Simulation summary

monoclinic hafnium oxide (P2_1/c, monoclinic), magnesium substituting for hafnium complexed with calcium substituting for hafnium / HSE06 hybrid DFT (remark: the host may rearrange around Ca_Hf–Mg_Hf(0)) / total magnetic moment in charge state 0: 0 Bohr magnetons